Task: estimate the rev-vdW-DF2//r2SCAN+rVV10 result for the reaction O-SiH2Me* + O3 → O-SiH2(OOOMe)* (oxidant's insertion; following O-H* + SiH3Me → O-SiH2Me* + H2; the grafted Si is bonded to one O of the surface) on hydroxylated (101) surface of α-cristobalite SiO2, 4.9 OH nm⁻², all single silanols (1.63 nm² slab cell) (remark: not checked against measurements; a lower path may exist; one determinant describes ozone poorly).
Answer: activation barrier (from the adsorbed state) 0.74 eV, transition-state energy (relative to the separated reactants) 0.49 eV, reverse barrier 3.24 eV and overall barrier (largest rise from any state to a later one) 0.74 eV